Relaxed structures from a DFT study of an ordered monolayer of the carboxylic acid C5H10O2 (R-COOH → RCOO* + ½ H2, R = butyl) on bare ZrN(100)

They can include metastable forms, forms that only their symmetry keeps from distorting, and reference structures, such as a clean host or a free molecule. Many lattices were held, and may come from another functional. Learned potentials proposed many of the starting structures, and made any amorphous part.

A slab (5 C, 9 H, 8 N, 2 O and 8 Zr atoms), relaxed in rev-vdW-DF2 with the first 8 atoms held:
32
Lattice="4.4883 0.8977 0 -0.8977 4.4883 0 0 0 36" pbc="T T F"
N 0 0 1
Zr 2.244 0.449 1
Zr -0.449 2.244 1
N 1.795 2.693 1
Zr 0 0 3.289
N 2.244 0.449 3.289
N -0.449 2.244 3.289
Zr 1.795 2.693 3.289
Zr 2.241 0.45 5.576
Zr -0.447 2.242 5.573
N 1.797 2.695 5.647
N 3.589 5.382 5.648
N 2.216 0.466 7.836
N -0.424 2.228 7.827
Zr 1.799 2.693 7.918
Zr 3.591 5.381 7.916
O 1.989 3.151 10.052
O 3.227 5.043 10.069
C 2.414 4.222 10.614
H 1.733 0.508 11.708
C 1.823 4.558 11.96
H 3.719 1.96 12.268
H 1.604 3.614 12.486
C 3.504 1.039 12.84
H 3.586 5.089 13.101
H 1.759 1.822 13.839
C 2.732 1.375 14.117
H 3.74 3.263 14.55
H 1.591 4.926 14.653
C 3.483 2.317 15.057
H -0.064 0.964 15.406
H 2.881 2.566 15.945

A slab (5 C, 9 H, 8 N, 2 O and 8 Zr atoms), relaxed in rev-vdW-DF2 with the first 8 atoms held:
32
Lattice="4.4883 0.8977 0 -0.8977 4.4883 0 0 0 36" pbc="T T F"
N 0 0 1
Zr 2.244 0.449 1
Zr -0.449 2.244 1
N 1.795 2.693 1
Zr 0 0 3.289
N 2.244 0.449 3.289
N -0.449 2.244 3.289
Zr 1.795 2.693 3.289
Zr 2.242 0.451 5.577
Zr -0.447 2.243 5.574
N 1.798 2.696 5.644
N 3.589 5.383 5.65
N 2.217 0.468 7.835
N -0.423 2.228 7.827
Zr 1.799 2.693 7.911
Zr -0.897 4.485 7.922
O 1.973 3.164 10.047
O 3.228 5.045 10.074
C 2.391 4.236 10.608
H 2.183 1.073 11.796
C 1.805 4.597 11.951
H 1.051 3.837 12.196
H -0.365 2.196 12.508
H -0.019 0.104 12.828
C 2.829 4.719 13.083
C 3.527 3.403 13.387
H 2.76 2.623 13.522
H 2.307 5.071 13.991
C -0.082 2.576 14.635
H 0.671 3.377 14.552
H 0.453 1.629 14.813
H 3.797 3.687 15.53

A slab (5 C, 9 H, 8 N, 2 O and 8 Zr atoms), relaxed in rev-vdW-DF2 with the first 8 atoms held:
32
Lattice="4.4883 0.8977 0 -0.8977 4.4883 0 0 0 36" pbc="T T F"
N 0 0 1
Zr 2.244 0.449 1
Zr -0.449 2.244 1
N 1.795 2.693 1
Zr 0 0 3.289
N 2.244 0.449 3.289
N -0.449 2.244 3.289
Zr 1.795 2.693 3.289
Zr 2.242 0.45 5.577
Zr -0.447 2.243 5.574
N 1.798 2.695 5.644
N 3.589 5.383 5.65
N 2.217 0.466 7.836
N -0.422 2.228 7.829
Zr 1.799 2.692 7.911
Zr 3.59 5.383 7.923
O 2.018 3.135 10.036
O 3.239 5.037 10.088
C 2.482 4.166 10.636
C 2.085 4.329 12.083
H 1.151 3.765 12.208
H 2.777 0.905 12.279
H 3.68 2.937 12.608
C 3.143 3.789 13.067
H -0.588 3.669 13.261
H 1.78 2.538 14.169
C 2.512 3.338 14.385
H 1.93 4.174 14.818
H 4.131 2.007 14.991
C 3.532 2.836 15.406
H -0.257 2.739 15.699
H 3.04 2.469 16.32

A slab (10 C, 18 H, 20 N, 4 O and 20 Zr atoms), relaxed in rev-vdW-DF2 with the first 20 atoms held:
72
Lattice="0 11.6696 0 -4.4883 -0.8977 0 0 0 36" pbc="T T F"
Zr -2.244 -0.449 1
N 0 0 1
N -2.693 1.795 1
Zr -0.449 2.244 1
Zr -3.142 4.04 1
N -0.898 4.488 1
N -3.591 6.284 1
Zr -1.346 6.732 1
Zr -4.04 8.528 1
N -1.795 8.977 1
N -2.244 -0.449 3.289
Zr 0 0 3.289
Zr -2.693 1.795 3.289
N -0.449 2.244 3.289
N -3.142 4.04 3.289
Zr -0.898 4.488 3.289
Zr -3.591 6.284 3.289
N -1.346 6.732 3.289
N -4.04 8.528 3.289
Zr -1.795 8.977 3.289
N -4.484 -0.893 5.647
Zr -2.242 -0.433 5.566
N -2.7 1.798 5.641
Zr -0.457 2.245 5.576
Zr -3.147 4.032 5.574
N -0.903 4.482 5.648
N -3.588 6.281 5.633
Zr -1.339 6.718 5.563
Zr -4.034 8.532 5.585
N -1.791 8.978 5.616
N -0.485 2.255 7.833
N -3.168 4.016 7.827
N -1.324 6.752 7.826
Zr -1.784 8.977 7.774
N -2.215 11.21 7.83
Zr -4.478 -0.897 7.917
Zr -2.705 1.789 7.902
Zr -0.917 4.489 7.914
Zr -3.588 6.281 7.888
N -4.028 8.533 7.904
O -3.019 1.435 10.044
O -3.15 6.095 10.032
O -4.236 -0.47 10.082
O -1.265 4.846 10.085
C -2.102 5.65 10.619
C -3.705 0.547 10.652
H -0.557 7.778 11.161
H -2.274 8.23 11.321
C -1.438 7.708 11.824
C -1.814 6.221 11.986
C -3.898 0.703 12.145
H -4.239 2.829 12.199
H -4.231 8.982 12.31
H -1.423 10.421 12.347
H -0.452 1.317 12.375
H -2.546 2.377 12.36
H -0.988 5.664 12.455
H -3.27 -0.064 12.637
H -2.714 6.128 12.618
C -3.566 2.095 12.678
C -0.666 9.851 12.911
C -1.126 8.412 13.144
H -0.341 7.851 13.687
H -2.021 8.396 13.795
H -0.475 10.383 13.858
C -3.676 2.179 14.2
H -2.404 3.939 14.41
H -4.142 4.305 14.361
H -0.197 2.753 14.519
H -2.969 1.46 14.656
C -3.396 3.584 14.735
H -3.423 3.617 15.835

A slab (10 C, 18 H, 20 N, 4 O and 20 Zr atoms), relaxed in rev-vdW-DF2 with the first 20 atoms held:
72
Lattice="-3.5906 6.2836 0 -6.2836 -3.5906 0 0 0 36" pbc="T T F"
Zr -6.732 -1.347 1
N -4.488 -0.898 1
Zr -2.244 -0.449 1
N 0 0 1
N -7.181 0.898 1
Zr -4.937 1.346 1
N -2.693 1.795 1
Zr -7.63 3.142 1
N -5.386 3.591 1
Zr -3.142 4.04 1
N -6.732 -1.347 3.289
Zr -4.488 -0.898 3.289
N -2.244 -0.449 3.289
Zr 0 0 3.289
Zr -7.181 0.898 3.289
N -4.937 1.346 3.289
Zr -2.693 1.795 3.289
N -7.63 3.142 3.289
Zr -5.386 3.591 3.289
N -3.142 4.04 3.289
Zr -6.731 -1.345 5.589
N -4.487 -0.9 5.645
Zr -2.24 -0.431 5.573
N -0.002 -0.001 5.639
N -7.179 0.899 5.642
Zr -4.941 1.329 5.575
N -2.694 1.798 5.641
Zr -7.647 3.146 5.574
N -5.386 3.591 5.62
Zr -3.124 4.034 5.573
N -2.216 -0.463 7.829
N -4.963 1.361 7.849
N -7.617 3.168 7.842
Zr -5.387 3.59 7.759
N -3.158 4.01 7.839
N -6.73 -1.345 7.909
Zr -4.486 -0.884 7.919
Zr -7.193 0.903 7.912
Zr -2.699 1.786 7.909
Zr -9.862 2.689 7.906
O -4.09 -0.565 10.07
O -7.605 1.166 10.072
O -2.899 1.361 10.078
O -9.541 2.341 10.066
C -3.342 0.304 10.642
C -8.616 1.682 10.656
H -6.343 2.874 11.902
H -2.428 -0.973 12.037
C -2.934 0.011 12.069
H -1.126 1.179 12.116
C -8.775 1.459 12.143
H -3.082 4.118 12.235
H -6.858 0.52 12.496
H -9.401 2.272 12.543
H -3.858 -0.166 12.652
C -2.032 1.042 12.735
H -2.533 2.025 12.754
C -7.467 1.336 12.922
C -6.663 2.637 12.935
H -7.323 3.466 13.251
H -4.772 1.749 13.558
H -4.869 3.502 13.846
C -5.448 2.565 13.858
H -7.707 1.051 13.962
H -1.223 -0.394 14.135
H -6.023 -1.918 14.223
C -1.652 0.625 14.158
C -6.944 -2.012 14.823
H -2.568 0.55 14.774
H -7.372 -1.002 14.927
H -5.755 2.377 14.901
H -6.659 -2.361 15.828

A slab (10 C, 18 H, 20 N, 4 O and 20 Zr atoms), relaxed in rev-vdW-DF2 with the first 20 atoms held:
72
Lattice="0 11.6696 0 -4.4883 -0.8977 0 0 0 36" pbc="T T F"
Zr -2.244 -0.449 1
N 0 0 1
N -2.693 1.795 1
Zr -0.449 2.244 1
Zr -3.142 4.04 1
N -0.898 4.488 1
N -3.591 6.284 1
Zr -1.346 6.732 1
Zr -4.04 8.528 1
N -1.795 8.977 1
N -2.244 -0.449 3.289
Zr 0 0 3.289
Zr -2.693 1.795 3.289
N -0.449 2.244 3.289
N -3.142 4.04 3.289
Zr -0.898 4.488 3.289
Zr -3.591 6.284 3.289
N -1.346 6.732 3.289
N -4.04 8.528 3.289
Zr -1.795 8.977 3.289
N -2.697 1.792 5.632
Zr -0.45 2.229 5.563
Zr -3.148 4.042 5.584
N -0.903 4.487 5.616
N -3.596 6.286 5.648
Zr -1.354 6.745 5.567
Zr -4.033 8.532 5.576
N -1.79 8.981 5.639
N -4.48 10.768 5.648
Zr -2.235 11.218 5.573
N -0.479 2.252 7.827
Zr -0.91 4.484 7.777
N -1.369 6.712 7.833
N -4.008 8.553 7.833
N -2.211 11.209 7.826
Zr -4.472 -0.889 7.913
Zr -2.697 1.792 7.887
N -3.155 4.038 7.905
Zr -3.599 6.281 7.917
Zr -1.781 8.975 7.901
O -3.031 1.452 10.032
O -1.35 8.77 10.042
O -4.284 -0.43 10.084
O -3.983 6.581 10.081
C -3.821 0.632 10.619
C -0.378 8.21 10.651
H -1.574 2.894 11.177
H -0.169 3.976 11.347
C -0.734 3.164 11.843
C -4.298 1.041 11.992
C -0.271 8.414 12.148
H -3.132 4.502 12.341
H -2.137 9.492 12.315
H -0.71 10.521 12.251
H -1.8 5.657 12.421
H -3.69 7.628 12.394
H -0.352 1.103 12.461
H -3.428 1.301 12.619
H -0.585 7.464 12.625
C -1.099 9.58 12.684
C -2.277 4.822 12.96
C -1.292 3.673 13.172
H -1.793 2.842 13.705
H -0.46 3.998 13.825
H -2.671 5.212 13.913
C -1.097 9.65 14.211
H -1.449 0.124 14.426
H -2.934 10.816 14.374
H -1.516 8.708 14.615
H -0.056 9.703 14.582
C -1.896 10.838 14.748
H -1.934 10.841 15.848

A slab (5 C, 9 H, 12 N, 2 O and 12 Zr atoms), relaxed in rev-vdW-DF2 with the first 12 atoms held:
40
Lattice="-3.5906 6.2836 0 -4.4883 -0.8977 0 0 0 36" pbc="T T F"
Zr -2.244 -0.449 1
N 0 0 1
Zr -4.937 1.347 1
N -2.693 1.795 1
N -5.386 3.591 1
Zr -3.142 4.04 1
N -2.244 -0.449 3.289
Zr 0 0 3.289
N -4.937 1.347 3.289
Zr -2.693 1.795 3.289
Zr -5.386 3.591 3.289
N -3.142 4.04 3.289
Zr -2.244 -0.447 5.585
Zr -4.935 1.358 5.562
N -2.69 1.795 5.641
N -5.388 3.591 5.639
Zr -3.143 4.026 5.562
N -3.59 6.282 5.618
Zr -4.488 -0.896 7.791
N -4.909 1.338 7.831
N -3.173 4.051 7.818
N -2.242 -0.448 7.914
Zr -2.685 1.792 7.904
Zr -5.388 3.588 7.896
O -2.526 2.279 10.041
O -5.794 3.282 10.07
H -7.258 5.279 10.464
C -2.143 3.367 10.592
H -4.356 5.8 11.205
H -4.626 1.11 11.307
C -7.816 5.252 11.425
H -3.795 3.378 11.906
C -2.74 3.697 11.943
C -4.254 0.369 12.026
H -3.237 0.683 12.314
C -7.113 4.261 12.361
H -6.049 4.547 12.448
H -2.247 3.038 12.682
H -4.886 0.393 12.931
H -3.06 5.262 13.372

A slab (5 C, 9 H, 12 N, 2 O and 12 Zr atoms), relaxed in rev-vdW-DF2 with the first 12 atoms held:
40
Lattice="-3.5906 6.2836 0 -4.4883 -0.8977 0 0 0 36" pbc="T T F"
Zr -2.244 -0.449 1
N 0 0 1
Zr -4.937 1.347 1
N -2.693 1.795 1
N -5.386 3.591 1
Zr -3.142 4.04 1
N -2.244 -0.449 3.289
Zr 0 0 3.289
N -4.937 1.347 3.289
Zr -2.693 1.795 3.289
Zr -5.386 3.591 3.289
N -3.142 4.04 3.289
Zr -2.244 -0.435 5.562
Zr -4.938 1.334 5.564
N -2.696 1.796 5.642
N -5.388 3.591 5.618
Zr -3.144 4.038 5.584
N -8.077 5.385 5.639
N -4.963 1.359 7.833
Zr -5.389 3.589 7.786
N -5.808 5.823 7.824
Zr -4.488 -0.893 7.901
Zr -2.701 1.794 7.907
N -3.145 4.039 7.911
O -4.171 -0.511 10.05
O -2.851 1.327 10.072
H -5.954 3.944 10.442
C -3.393 0.317 10.639
H -5.553 1.733 11.504
C -6.059 3.844 11.545
H -2.648 4.559 11.701
H -4.674 5.486 11.783
H -4.173 2.803 11.873
C -5.252 2.649 12.036
C -3.064 0.031 12.085
C -5.638 5.159 12.208
H -3.997 -0.247 12.604
H -2.657 0.939 12.552
H -5.413 2.491 13.117
H -5.472 4.978 13.286

A slab (5 C, 9 H, 12 N, 2 O and 12 Zr atoms), relaxed in rev-vdW-DF2 with the first 12 atoms held:
40
Lattice="-3.5906 6.2836 0 -4.4883 -0.8977 0 0 0 36" pbc="T T F"
Zr -2.244 -0.449 1
N 0 0 1
Zr -4.937 1.347 1
N -2.693 1.795 1
N -5.386 3.591 1
Zr -3.142 4.04 1
N -2.244 -0.449 3.289
Zr 0 0 3.289
N -4.937 1.347 3.289
Zr -2.693 1.795 3.289
Zr -5.386 3.591 3.289
N -3.142 4.04 3.289
Zr -2.243 -0.438 5.565
Zr -4.938 1.335 5.56
N -2.695 1.796 5.636
N -5.387 3.59 5.617
Zr -3.142 4.039 5.585
N -8.076 5.385 5.64
N -4.962 1.358 7.82
Zr -5.385 3.586 7.795
N -5.808 5.823 7.833
Zr -4.484 -0.891 7.899
Zr -2.698 1.792 7.894
N -3.141 4.04 7.912
O -4.22 -0.462 10.057
O -2.904 1.377 10.066
H -4.9 3.756 10.302
C -3.493 0.407 10.652
H -5.671 2.2 10.818
C -5.266 3.162 11.171
H -7.206 4.057 11.334
H -4.922 5.634 11.681
H -4.356 2.965 11.76
C -6.299 3.97 11.948
C -3.248 0.215 12.132
C -5.789 5.378 12.316
H -4.191 -0.054 12.635
H -2.87 1.159 12.553
H -6.592 3.421 12.862
H -5.427 5.4 13.358
